HSE06 on r²SCAN geometries predicts that an O atom (bonded to 1 In and 2 Ga; 2.57 Å from the defect) at interstitial H (charge -1; as H on metal; nearest metals Zn at 1.7 Å, Ga at 1.7 Å, Zn at 2.7 Å, Ga at 3.2 Å and Ga at 3.2 Å) in a-InGaZnO4 (remark: such values missed their lab check; a learned potential made the glass; usually not the lowest form at this charge) has a ¹⁷O quadrupolar coupling constant C_Q of 5.25 MHz.